According to r²SCAN molecular dynamics, the recoil ejection of Si from the surface of bare Si(111), with adatoms and rest atoms (2×2) (kick along the outward normal to the Si atom, which has 3 Si-Si bonds to the surface and lies 0.70 Å below the highest atom, 1.54 nm² cell at 0 K, one trajectory after a recoil of 7.681 eV) has a peak magnitude of the restoring force acting on the Si recoil of 4.17 eV/Å, a height of the Si atom above its initial position when the force peaks of 1.07 angstrom, a polar angle of the outgoing velocity as the Si comes free of 1 °, an in-plane kinetic energy of Si on leaving the surface of 0.00 eV, a slab KE as Si clears the surface of 0.26 eV and a largest slab-atom displacement at the moment the ejected Si comes clear of 0.28 angstrom.
According to r²SCAN molecular dynamics, the recoil ejection of Si from the surface of bare α-quartz SiO2(0001), closed by siloxane bridges (kick along the outward normal to the Si atom, which has 4 Si-O bonds to the surface and lies 0.63 Å below the highest atom, 1.44 nm² cell at 0 K, one trajectory after a recoil of 26.31 eV) has a peak magnitude of the restoring force acting on the Si recoil of 9.25 eV/Å, a height of the Si atom above its initial position when the force peaks of 1.79 angstrom, a polar angle of the outgoing velocity as the Si comes free of 7 °, an in-plane kinetic energy of Si on leaving the surface of 0.02 eV, a slab KE as Si clears the surface of 2.02 eV and a largest slab-atom displacement at the moment the ejected Si comes clear of 1.22 angstrom.